{"formula": "AlN (wurtzite), Ca content 8.33% and Ti content 8.33% of cation sites", "case": "(0001) thin film under +2% biaxial strain, one quasirandom Al40Ca4Ti4N48 supercell, monodomain state", "xc": "r2SCAN+rVV10", "clamped-ion piezoelectric constant e33 [C/m²]": -0.39, "internal-strain part of the piezoelectric constant e33 [C/m²]": 2.56, "clamped-ion elastic constant C33 [GPa]": 390}